At the PBEsol level, W at a substitutional site (W$_\text{C}$) in carbon (C) (Fd$\bar{3}$m, #227) (charge state 0, 2 unpaired spins) (remark: from a small supercell, whose images affect the defect strongly) shows a W-C bond length (4 nearest C atoms) of 1.87 Å and a stretching force constant between tungsten and each of its 4 nearest carbon atoms of 35.7 eV/Å².
At the HSE06 level, W at an interstitial site (W$_\text{i}$) in 4H-silicon carbide (4H crystal, uncharged defect) (remark: from a small supercell, whose images affect the defect strongly) shows a W-C bond length (3 nearest C atoms) of 2.18 Å, a stretching force constant between tungsten and each of its 3 nearest carbon atoms of 16.4 eV/Å², a W-Si bond length (3 nearest Si atoms) of 2.21 Å, a stretching force constant between tungsten and each of its 3 nearest silicon atoms of 19.1 eV/Å², an interatomic distance r between W and its 4th–6th closest C atoms of 2.31 Å and a radial spring constant between tungsten and the 4th to 6th closest carbon atoms of 7.3 eV/Å².